Calculated properties

PBE predicts that the (11-20) surface of Al2AsSb (P3m1) (4.2 Å film) (remark: doubtful: it includes the strain energy of another functional's geometry) has a surface energy per unit area of 0.45 J m-2.
PBEsol gives B1 LiBr(001) (16.5 Å thin film) a surface energy per unit area of 0.15 J m-2.
PBEsol predicts that L10 CoNi(110) (P4/mmm) (6.9 Å thin film) has a surface energy per unit area of 2.77 J m-2.
PBEsol gives the (11-20) surface plane of barium strontium mercury arsenide (BaSrHgAs2) (P3m1) (4.6 Å thin film) a surface energy per unit area of 0.51 J m-2.